Computed values

Task: estimate the r2SCAN result for a F–N defect pair (F_O–N_O) in rutile germanium dioxide (P4₂/mnm) (remark: F_O–N_O(+6) may not be converged; the host may rearrange around F_O–N_O(+6)).
Answer: metastable charge-state transition level (6+/5+) referenced to the VBM -1.01 eV